Simulation summary

DFT-PBE predicts that substitutional Ga on the Si site (next to 2 C) in Si₃CGe₂ (Imm2, no. 44) (ε_biaxial = +1.6%, strain plane (001) in the ordered-cell basis, Ga doping level 6.67%) (remark: doubtful: the cell isn't fully relaxed) has a density of states N(E) averaged over approximately EF ± 0.4 eV of 0.085 states/eV per atom.